Calculated properties

Ca2Sn2Si3O12 [I41/acd], compare: mixture
functional: DFT (PBEsol)
V0 (PBEsol): 11.90 Å³/atom
E_form at the PBEsol level: -2.587 eV per atom

tetragonal AgLi₂F₆ [P4₂/mnm, tetragonal], compare: mixture
functional: DFT (PBEsol)
V0 (PBEsol): 11.34 Å³/atom
E_form at the PBEsol level: -1.811 eV per atom
highest PBEsol on-site magnetic moment: 0.31 μB

hexagonal NiLaSb [P6₃/mmc, hexagonal], compare: mixture
functional: DFT (PBEsol)
V0 (PBEsol): 22.95 Å³/atom
E_form at the PBEsol level: -0.882 eV per atom

orthorhombic Cu₂AgAcRa₂O₇ [Pmmm, orthorhombic], compare: unasked
functional: DFT (PBEsol)
V0 (PBEsol): 14.80 Å³/atom
E_form at the PBEsol level: -1.708 eV per atom
highest PBEsol on-site magnetic moment: 0.00 μB